r²SCAN+rVV10 predicts that Be-doped tetragonal (P42/nmc) Hf₀.₅Zr₀.₅O₂ with Be on 3.12% of cation sites and compensating vacancies on 1.56% of O sites (epitaxially strained to the (001) plane of the polar phase at +2% biaxial strain, in its own lowest-energy orientation, single Zr₁₆Hf₁₅BeO₆₃ SQS) (remark: the tetragonal cell is distorted, and is tetragonal only on average) has an average effective coordination number of Be of 3.8, an average bond length of Be of 1.659 angstrom, an average effective coordination number of Hf of 6.1, an average bond length of Hf of 2.120 angstrom, an average effective coordination number of Zr of 6.1 and an average bond length of Zr of 2.136 angstrom.
rev-vdW-DF2 predicts that the band of the O-H stretch of weakly hydrogen-bonded OH bonded to Si (the lower in wavenumber of 2 such; one mode per cell) at the reacting site before the step O-HfCl3* + N2H4 → O-HfCl2(NHNH2)* + HCl (earlier: HfCl4 binds at O-H and loses Cl as HCl) on low-cristobalite SiO₂(101) (single-silanol coverage: 4.9 nm⁻²) (A_cell = 1.6 nm²) (remark: not checked against measurements) has an infrared intensity per cell for polarization perpendicular to the surface of 120 km/mol.
r²SCAN + T-matrix and Boltzmann transport predicts that F incorporated on the O sublattice (F_O) in rhombohedral ZnInGaO₄ in R3m (ordered model, O site with 1 Ga and 3 Zn neighbors, q = +1, defect density 1e20 cm⁻³, without phonon-carrier scattering, isotropic average) (remark: this method missed its lab check on dopants that give free carriers; the defect's scattering is probably a little low; the real, disordered material conducts heat much less well) has a κL (300 K, defect IFC perturbation only) of 21.6 W/m-K.
rev-vdW-DF2//r²SCAN+rVV10 gives the reaction O-H* + O-Sn(NMe2)3* → (O)2Sn(NMe2)2* + HNMe2 (later ligand exchange; following O-H* + Sn(NMe2)4 → O-Sn(NMe2)3* + HNMe2; the grafted Sn is bonded to one O and one OH of the surface) on hydroxylated β-Ga₂O₃(010) surface (5.8 terminal OH nm⁻², 5.8 bridging OH nm⁻²) (lateral cell area of 1.37 nm²) (remark: not checked against measurements) an energy needed to release the adsorbed product into the gas phase of 1.42 eV.
LAK on r²SCAN geometries gives Ti-doped InGaZnO₄ (R3m, 4% of Ga sites, 4.9×10²⁰ cm⁻³) (Ga/Zn layer-ordered crystal, periodic neutral dopants, pristine r2SCAN cell, no SOC) (remark: not checked against measurements) a mean height above the valence-band top of the Ti d level resonant with the conduction band of 3.52 eV, a Ti d-band minimum in the conduction band (relative to EV) of 3.28 eV, an E_top − E_VBM for the Ti d level in the conduction band of 3.92 eV, an occupancy of the Ti d level in the conduction band of 0.0 % and a Ti site-projected character of the CB-resonant Ti d state of 67 %.
LDA on r²SCAN+rVV10 geometries predicts that the 6-cation-layer free-standing (10-10) slab of hexagonal wurtzite AlN (P63mc) (2×1 in-plane cell, uptake of 2 NH₃ per face per 31 Å²) (remark: not checked against measurements; sensitive to the arrangement of H) has a size of the vacuum-level shift from one face to the other of 0.00 eV.
LDA gives NaCl-type MgO with 4 Be substituted for Mg per 16 formula units (one quasi-random cell, (111) film clamped to the lattice of VN, space group P1, pseudocubic axes a ≤ b ≤ c, single domain at 0 K and fixed strain) (remark: not checked against measurements; for one orientation of the dopants; r2SCAN+rVV10 misses the rise in permittivity seen in real (Be,Mg)O films) an effective out-of-plane k value over ±1 MV/cm of 10.4, an out-of-plane ΔP at 1 MV/cm (stiffer polarity) of 0.83 μC cm⁻² and a dielectric energy storage density under 1 MV/cm perpendicular to the film for the stiffer field sign of 0.41 J/cm³.
optB88-vdW//rev-vdW-DF2 gives the reaction Ti(CH3)Cl3* + H* → TiCl3* + CH4* on Si-terminated C49-TiSi2(021) (axes a < c < b) (remark: the same calculation in rev-vdW-DF2 missed its lab check; a lower minimum lies just before the saddle; DFT didn't follow the whole path) a barrier height from the separately adsorbed reactants of 0.41 eV.
CCSD(T)//ωB97X-D3(BJ) gives the gas-phase dissociation AlCl3(NCMe) → AlCl3 + MeCN (NCMe: acetonitrile) (remark: not checked against measurements) a bond dissociation energy (BDE) at 0 K of 1.22 eV.
optB88-vdW//rev-vdW-DF2 predicts that the reaction Co(EtCp)2* → Co(cyclo[C(CHCH3)CHCHCHCH])(EtCp)* + H* on Si-terminated CoSi2(111) (remark: the same calculation in rev-vdW-DF2 missed its lab check; the barrier may be too low, as DFT didn't follow the whole path) has a forward activation barrier from the adsorbed reactant of 1.38 eV and an ETS − E(gas-phase reactant) of -0.57 eV.
r²SCAN-D4//ωB97X-D3(BJ) gives gaseous Ta(O)H2 (name: dihydridooxotantalum) (remark: not checked against measurements) a vertical ionisation energy (VIE) of 8.61 eV, an adiabatic IP of 8.24 eV and a VEA of 1.01 eV.
DD-PBE0 predicts that N on O's site in amorphous In-Ga-Zn oxide (In:Ga:Zn = 3:2:1) (at an O site originally bonded to Ga at 1.85 Å, Ga at 1.97 Å, In at 2.25 Å, In at 2.63 Å) (remark: a learned potential made the glass; not checked against measurements, and a related check on crystals missed; one site in one model; includes a lasting rearrangement of the glass) has an energy of reaction of ½N₂ with the oxygen vacancy of charge 0 to give a filled site of charge -1 (Fermi level at the bottom of the conduction band, negative if energetically favourable) of -0.74 eV and an energy of reaction of ½N₂ with the oxygen vacancy of charge +2 to give a filled site of charge -1 (Fermi level at the bottom of the conduction band, negative if energetically favourable) of -1.22 eV.
HSE06 on r²SCAN geometries predicts that an O atom (bonded to 1 Ga and 3 Zn; 3.57 Å from the defect) at interstitial H (charge -1; as a hydroxyl; nearest metals In at 2.7 Å, In at 2.8 Å, In at 2.8 Å, Ga at 2.9 Å and Zn at 3.3 Å) in amorphous In-Ga-Zn oxide (In:Ga:Zn = 3:1:2) (remark: such values missed their lab check; a learned potential made the glass; it may ionize in a larger cell; metals trap two of the electrons, and in HSE06 such forms are almost never as stable as charge +1) has a ¹⁷O NMR quadrupolar coupling parameter C_Q of -2.55 MHz.
rev-vdW-DF2 predicts that Co(iPr-amd)2 adsorbed on Co(0001) (iPr-amd: N,N'-diisopropylacetamidinate) (remark: this method missed its lab check) has an E_ads (negative if bound) of -3.02 eV and a formation energy referenced to solid Co and gas-phase CH₄, NH₃ and H₂ of 12.24 eV.
r²SCAN+rVV10//rev-vdW-DF2 gives BHOC(CH₃)(CHC(CH₃)(O))(ads) on Ir(211) (remark: the same calculation in rev-vdW-DF2 missed its lab check) a formation energy relative to BH₃(g), H₂O(g), CH₄(g) and H₂(g) of 1.27 eV.
dielectric-dependent range-separated hybrid r²SCAN gives H_ad on free-standing puckered single-layer GeS (remark: such values missed their lab check) a (+1/-1) defect level above the top of the valence band of 1.91 eV, a (+1/-1) defect level below the bottom of the conduction band of 1.55 eV and a (+1/-1) charge transition level relative to the vacuum level of -4.23 eV.